With RPBE+D4, we obtain for O diffusion along the coincidence interface of Cu(111) with two sheets of graphene (coincidence lattice of 12:13 surface meshes, azimuthal rotation 16.1°, graphene strained by -1.5% and -1.5%) (remark: the same calculation in r2SCAN missed its lab check; an idealized interface) a relative energy of substitutional O, referenced to the most stable O state there of 0.83 eV and an interstitial oxygen energy relative to the most stable oxygen state there of 0.00 eV.